formula, symmetry, system, lab value, functional, result
hexagonal CdMg, P-6m2, ISPIN = 1, CdMg (Pmma): formation enthalpy -16.7 kJ/mol (298 K), DFT-r2SCAN, formation energy -0.06 eV per atom
triclinic NaH3S2O8, P1, -, -, DFT-HSE06, calculated band gap 7.87 eV
rhombohedral Mn3Li4F12, R-3, -, -, r2SCAN+U, density 3.51 g/cm³; energy above competing phases 54 meV/atom
monoclinic LiBH4, Cc, -, -, DFT-PBE, magnetic moment 0.00 μB per atom